compound, space group, method, average volume per atom [Å^3/atom]
TlCu4Br5, P3m1, r2SCAN+rVV10, 24.4
CaEuF4, I4_1/amd, r²SCAN, 14.9
Sc3NiAl5, Imma, r²SCAN, 17.0
VMoCl4, P2/c, r2SCAN+U+rVV10, 24.0